DFT results

Formula & Space group & System & Theory & Result \\
\hline
Li$_2$VSiO$_5$ & P4/nmm & - & r2SCAN meta-GGA & mean surface energy of the equilibrium morphology 0.98 J m-2; area fraction of the dominant facet family in the Wulff shape 74 %; particle flatness (Wulff model) 2.01; elongation of the equilibrium crystal habit 1; equilibrium morphology sphericity 0.83; E$_f$ of a 5 nm nanoparticle -2.638 eV/atom \\
mercury zirconium nitride Hg$_5$Zr$_{11}$N$_7$ & R3m & - & r2SCAN meta-GGA & shear modulus 69 GPa; Young's modulus (Y) 180 GPa \\
Mg$_{10}$(CN$_2$)$_9$Cl$_2$ & P$\bar{3}$m1 & - & r2SCAN+rVV10 & energy barrier for interlayer sliding 0.84 meV/Å^2 \\
strontium calcium nitride SrCa$_2$N$_2$ & C2/m & compare: mixture & LDA against the same mixture relaxed again & formation energy with respect to competing phases (LDA) 22 meV/atom \\
RuPSe & P2$_1$/c & - & r2SCAN meta-GGA & E$_f$ -0.70 eV/atom \\
ThMnSi & Pnma & - & r2SCAN meta-GGA & mean atomic volume 20.6 A^3/atom \\
SrMn$_3$InAl$_7$Te$_{16}$ & P1 & - & r2SCAN meta-GGA & E$_f$ -0.63 eV/atom \\
Sr3(AsO4)2 & R-3m & (0001) surface, atoms: as cut & band alignment in G0W0 (on r2SCAN's bands) & G₀W₀ ionisation potential (IP) 5.58 eV; G0W0 electron affinity -1.81 eV \\
cesium lanthanum oxide CsLaO$_2$ & P6$_3$/mmc & - & r2SCAN+rVV10 & E$_f$ -2.88 eV/atom \\
NbCoRu & P63/mmc & - & r2SCAN meta-GGA & calculated bandgap 0.00 eV \\
sodium tantalum tungsten selenide Na$_{13}$Ta$_3$W$_2$Se$_{20}$ & Cc & - & HSE06 hybrid DFT & calculated direct gap E$_g$^dir 1.78 eV \\
magnesium titanium vanadium oxide MgTiV$_4$O$_9$ & P$\bar{3}$ & - & HSE06 hybrid DFT & mean atomic volume 10.1 A^3/atom \\
TaNi2TeSe & Pnma & - & HSE06 hybrid DFT & calculated bandgap 0.00 eV \\
yttrium iron iridium boride Y$_2$FeIr$_5$B$_2$ & P4/mbm & (311) slab & r2SCAN meta-GGA & work function 3.91 eV \\
lutetium aluminum telluride LuAlTe$_3$ & C2/m & - & HSE06+D3 & mean atomic volume 31.3 A^3/atom \\
TiZnSb2 & I-42d & - & HSE06+D3 & E$_f$ 0.18 eV/atom \\